Calculated properties

[r²SCAN] tetragonal As2 Ca1 Ni1 Rh1 (I-4m2): formation energy from the elements = -0.7 eV/atom
[r²SCAN] Sr2Rh6P5 (I4/mmm): formation energy from the elements = -1.0 eV/atom